Within HSE06 ΔSCF on r²SCAN+rVV10 geometries, a surface Si atom (bonded to 3 Si, and to O of the adsorbate; level with the adsorbate-free surface's top heavy atom) beside reacted MeCHO (turned into C2H5O (with H from the slab, on Si)) on 2×1-reconstructed Si(100) slab with both atoms of every dimer singly H-terminated (coverage 0.85 per nm²) (remark: other products may be lower) is found to have a core-level Si 2p3/2 binding energy (from the vacuum level of the adsorbate-free surface, calibrated to one measured line) of 104.72 eV and a core-level Si 2p3/2 binding-energy shift (relative to the substrate's own line) of 0.81 eV. Within HSE06-D3//r²SCAN+rVV10, atomic Cl adsorbed on α-cristobalite SiO2(101) with 4.9 Si-H per nm² (coverage 0.61 per nm², reacted: on 1 Si, H came loose from the slab, and in the surface 1 Si-H bond opened) (remark: not checked against measurements; other products may be lower) is found to have a reactive adsorption energy from the gas (negative if exothermic) of -0.98 eV. A C atom (bonded to H, N and C; one of 2 alike) of intact adsorbed pyridine on bare, unpassivated amorphous InGaZnO4 (coverage 0.86 per nm²) was studied in PBEsol ΔSCF on r²SCAN+rVV10 geometries (remark: its lab check passed, but had no case like this; one small patch, and a learned potential made the glass), where its core-level C 1s binding energy (from the vacuum level of the adsorbate-free surface, calibrated to one measured line) equals 291.82 eV. Within rev-vdW-DF2, atomic H on Ru(10-15) is found to have a shortest bond from adsorbate H to surface Ru of 1.82 Å. Within r²SCAN+rVV10, the reaction [C2H3O2]* + HfCpCl3 → Cl* + [C2H3O2]Hf(C5H5)Cl2 (HfCpCl3 = trichloro(cyclopentadienyl)hafnium) at a full inhibitor layer of acetic acid (bound by AcOH + NH2* → C2H3O2* + NH3; 4.3 per nm²), less one molecule per cell, on a-Si3N4 with an areal density of 4.3 per nm² for NH2 and 4.3 per nm² for NH (1.16 nm² cell) (remark: one patch of a glass that a learned potential made; the slab has a lower form) is found to have a Bader charge of the reacting Si atom at the transition state of 3.07 e, a Bader charge of the reacting O atom at the transition state of -1.32 e, a Bader charge of the reacting Hf atom at the transition state of 2.43 e and a Bader charge of the reacting Cl atom at the transition state of -0.70 e. Within r²SCAN+rVV10, the etch step *MoOCl2 + *Cl → MoOCl3(g) (the Mo is an adatom, and takes Cl from the terrace) on Mo(110) with 3.6 Cl/nm² on the terrace (1.12 nm² cell) (remark: the saddle may be that of another motion) is found to have a zero-point correction to the activation barrier of 0.00 eV. Within r²SCAN on r²SCAN+rVV10 geometries, one triplet O2 molecule in amorphous SiO2 with one OH group to six Si (modelled as Si36O75H6) (at one cell's bottleneck, in a ring of 10 Si and 10 O atoms, centred 2.28 Å from the nearest atom of the undisturbed glass, closest contact O to O 2.58 Å) (remark: not checked against measurements; the glass is a bond-switching model; the search can miss sites where the gas takes an electron or reacts) is found to have a barrier to permeation (highest point of the easiest path through the glass, relative to the free gas) of 0.44 eV and a barrier to diffusion (highest point of the easiest path through the glass, relative to the lowest site) of 0.53 eV. Within r²SCAN on r²SCAN+rVV10 geometries, the reaction Hf-O + CH3OH → Hf-OCH3 + H-O of one molecule with one Hf-O bond in HfO2 in the amorphous state (mean over 3 typical bonds) (remark: the same calculation in r2SCAN+rVV10 missed its lab check on reaction energies; a learned potential made the glass; the search is unsure in glasses with a metal; many such bonds gave no path; at some sites the attacked bond doesn't fully break) is found to have a reaction energy (from the free gas and the empty glass, negative if favourable) of 3.69 eV.